Simulation summary

Compound	Space group	System	Theory	Remark	Result
GaN(10-10) with coadsorbed NH2 and H, one on each first-layer Ga and N atom, respectively	-	N atom (in C6H6N; bonded to H and C, and to Ga of the surface; accepting an H bond from N, donating an H bond to N) of the adsorbed product of the step NH2* + aniline → NHPh* + NH3, 1.01 nm⁻² coverage	HSE06 ΔSCF on r2SCAN+rVV10 geometries	not checked against measurements; the product may have lower forms	N 1s binding energy shift relative to N bonded to 2 H and C in gas-phase aniline -3.23 eV
a-SiO2 functionalized with OH at 4.1 groups/nm²	-	N atom (in C9H24HfN3; bonded to 2 C and Hf; accepting an H bond from O) of the adsorbed product of the step O-H* + Hf(NEtMe)4 → O-Hf(NEtMe)3* + HNEtMe, 0.69 nm⁻² coverage	PBEsol ΔSCF on r2SCAN+rVV10 geometries	not checked against measurements; one small patch, and a learned potential made the glass; the surface is metastable, as it has a lower form; the product may have lower forms	N 1s core-level shift relative to N bonded to 2 C and one Hf in gas-phase Hf(NEtMe)4 0.86 eV
β-Si3N4(0001) surface with 6.0 NH2 and 6.0 NH groups per nm²	-	N atom (in C6H18HfN3; bonded to 2 C and Hf; one of 2 alike) of the adsorbed product of the step N-Hf(NEtMe)3* + NH3 → N-Hf(NH2)(NEtMe)2* + HNEtMe (earlier: Hf(NEtMe)4 binds at N-H and loses NEtMe as HNEtMe), 0.67 nm⁻² coverage	r2SCAN ΔSCF on r2SCAN+rVV10 geometries	not checked against measurements; the product may have lower forms	N 1s core-level shift relative to N bonded to 2 C and one Hf in gas-phase Hf(NEtMe)4 -1.68 eV; N 1s BE shift due to initial-state effects, relative to N coordinated by 2 C and Hf in gas-phase TEMAH -0.95 eV; screening contribution to the N 1s binding energy shift with respect to N bound to 2 C and Hf in gaseous TEMAH -0.73 eV
monoclinic HfO2	P21/c	Si on Hf's site next to interstitial N, charge -1, on the O site with 4 Hf at 2.14 to 2.25 Å, atom: N with 1 O at 1.45 Å, 1 Si at 1.76 Å and 2 Hf at 2.22 to 2.57 Å, part of the defect	r2SCAN ΔSCF	such values missed their lab check	ΔEB(N 1s) relative to N_O (q = -1) 2.66 eV; initial-state contribution to the N 1s core-level shift relative to substitutional N on the O site in charge state -1 2.27 eV; final-state relaxation contribution to the N 1s BE shift (reference: N on the O sublattice at charge -1) 0.39 eV